r2SCAN+rVV10 run on Cs₄PoO₄ (P1̄, #2) finished: electron band mass = 4.00 m_0
r2SCAN+rVV10 run on Rb2TlScBr6 (R-3) finished: electron band mass = 2.30 m_0
r2SCAN+rVV10 run on WMoSe2S2 (P-3m1) finished: electron band mass = 0.44 m_0
r2SCAN run on Rb₃H₃As₂O₈ (P1, #1) finished: electron band mass = 0.51 m_0